Within r2SCAN, an O atom (bonded to 4 In at 2.10 to 2.39 Å) in a-In-Zn-O (cation ratio In:Zn = 5:1) (undefected host, quenched structure no. 3) (remark: such values missed their lab check; a learned potential made the glass; the sign means little, as η is near 1) is found to have a ¹⁷O quadrupole coupling constant (C_Q) of -1.40 MHz and an electric field gradient asymmetry parameter of 0.94. An O atom (bonded to 2 Ga and 1 Zn at 1.83 to 1.98 Å) in amorphous Ga-Zn oxide (Ga:Zn = 5:1) (defect-free, quenched sample 3) was studied in r2SCAN (remark: such values missed their lab check; a learned potential made the glass), where its ¹⁷O quadrupole coupling constant (C_Q) equals 4.69 MHz and its electric field gradient asymmetry parameter equals 0.71. Within LAK on r2SCAN geometries, an O atom (bonded to 2 In and 1 Ga; to 3 In and 1 Ga without the defect; 3.39 Å from the defect) at an O vacancy with one H 4.0 Å away (charge -1; as H on metal; the missing O was bonded to 4 In; the metals nearest to the vacant site are In at 1.7 Å, In at 1.9 Å, In at 2.0 Å, Zn at 3.7 Å and Ga at 3.8 Å) in a-In–Ga–Zn–O with cation ratio In:Ga:Zn = 4:1:1 (remark: such values missed their lab check; a learned potential made the glass; metals trap two of the electrons, and in HSE06 such forms are almost never as stable as charge +1; the sign means little, as η is near 1) is found to have a ¹⁷O quadrupole coupling constant (C_Q) of -3.51 MHz. Within r2SCAN, an O atom (bonded to 4 In at 2.11 to 2.64 Å) in In₂O₃ in the amorphous phase (undefected host, quenched structure no. 5) (remark: such values missed their lab check; a learned potential made the glass) is found to have a ¹⁷O quadrupole coupling constant (C_Q) of 2.04 MHz and an electric field gradient asymmetry parameter of 0.57. An O atom (bonded to 2 In and 2 Zn; 3.96 Å from the defect) at interstitial H (charge -1; as a hydroxyl; nearest metals Ga at 2.4 Å, Ga at 2.5 Å, In at 2.6 Å, In at 2.9 Å and Ga at 3.3 Å) in amorphous In-Ga-Zn oxide (In:Ga:Zn = 3:2:1) was studied in r2SCAN (remark: such values missed their lab check; a learned potential made the glass; metals trap two of the electrons, and in HSE06 such forms are almost never as stable as charge +1; the sign means little, as η is near 1), where its ¹⁷O quadrupole coupling constant (C_Q) equals 2.28 MHz and its electric field gradient asymmetry parameter equals 0.90. Within HSE06 on r2SCAN geometries, an O atom (bonded to 3 In and 1 Zn; 3.35 Å from the defect) at an O vacancy (charge +2; the missing O was bonded to 2 In and 2 Ga; nearest metals In at 2.2 Å, Ga at 2.3 Å, Ga at 2.4 Å, In at 2.7 Å and Ga at 3.3 Å) in InGaZnO₄ in the amorphous phase (remark: such values missed their lab check; a learned potential made the glass) is found to have a ¹⁷O quadrupole coupling constant (C_Q) of -1.46 MHz. An O atom (bonded to 3 In; 3.19 Å from the defect) at an O vacancy holding one H (charge +1; as H on metal; the missing O was bonded to 3 In and 1 Ga; nearest metals In at 2.0 Å, In at 2.1 Å, Ga at 2.4 Å, In at 2.6 Å and In at 3.8 Å) in a-In-Ga-O (cation ratio In:Ga = 1:1) was studied in r2SCAN (remark: such values missed their lab check; a learned potential made the glass), where its ¹⁷O quadrupole coupling constant (C_Q) equals 4.81 MHz and its electric field gradient asymmetry parameter equals 0.48. An O atom (bonded to 3 Ga; 2.68 Å from the defect) at an O vacancy holding two H (charge 0; as two H on metals; the missing O was bonded to 1 Ga and 3 Zn; nearest metals Zn at 2.0 Å, Ga at 2.2 Å, Zn at 2.3 Å, Zn at 2.3 Å and Ga at 3.3 Å) in a-Ga-Zn-O (cation ratio Ga:Zn = 1:2) was studied in HSE06 on r2SCAN geometries (remark: such values missed their lab check; a learned potential made the glass), where its ¹⁷O quadrupole coupling constant (C_Q) equals 5.95 MHz.